First-principles data

Formula	Method	Remark	Largest Al-H bond length inside the adsorbate [Å]
AlH2Cp adsorbed on Al-terminated Ni2Al3(10-11)	rev-vdW-DF2	an adsorbate's ring lies on the surface, and has nearly left its metal	1.74